DFT results

Ti11Hf35Bi2O96 (Cm, no. 8)
functional: r²SCAN
average volume per atom: 11.1 Å³ per atom

TiAgF7 (P2/c, no. 13)
functional: r2SCAN+rVV10
average volume per atom: 14.7 Å³ per atom

Zr5Sc2Li2N8 (P3m1, no. 156)
functional: GGA-PBEsol
ΔEf: -1.76 eV per atom

Ti4Cu3YO12 (Im-3, no. 204)
functional: r2SCAN+U
remark: the magnetic order is undecided
magnetization M: 0.10 μ_B/atom

SnCaF6 (P-31c, no. 163)
functional: r2SCAN+rVV10
magnetization M: 0.00 μ_B/atom

BiGaCo2Fe2 (P-6, no. 174)
functional: r²SCAN
surface energy weighted by Wulff facet area fractions: 1.10 J m-2
surface area fraction of the dominant form on the equilibrium crystal shape: 49 %
Wulff shape flatness: 1
elongation of the Wulff shape: 1.49
particle sphericity from the Wulff construction: 0.93
nanoparticle formation energy (size 5 nm): 0.222 eV per atom

ordered MgSe0.5S0.5 (P4/mmm, no. 123)
functional: r2SCAN+rVV10
bulk modulus: 74 GPa

Pt2Ba3O7 (Cc, no. 9)
functional: r²SCAN
shear modulus μ: 33 GPa
Young's modulus (Y): 86 GPa

Ba2Sr3NiCu4 (Cmcm), (010) surface
functional: r²SCAN
E_vac − EF: 2.22 eV

cubic perovskite CrSrO3 (Pm-3m, no. 221)
functional: r²SCAN
calculated bandgap energy: 0.00 eV

OsWNbTa (F-43m, no. 216)
functional: r²SCAN
calculated bandgap energy: 0.00 eV

Hf3B2Te (P-3m1, no. 164)
functional: r²SCAN
theoretical density: 11.02 g cm⁻³
cohesive energy of the solid: 6.35 eV per atom
DOS at the Fermi level: 0.224 per eV per atom